Simulation summary

reaction Rh(MeCp)(chd)* → Rh(MeCp)* + chd* on Rh(211) precovered with 7.9 NH per nm², 1.78 nm² cell, chd: 1,3-cyclohexadiene; rev-vdW-DF2 (remark: DFT didn't follow the whole path); Rh–C distance in the transition state, breaking bond 2.88 Å; magnitude of the TS imaginary frequency with the slab atoms held fixed 77 cm-1; Bader charge on the adsorbate in the transition state (net) 0.05 e; zero-point energy correction to the forward activation energy -0.07 eV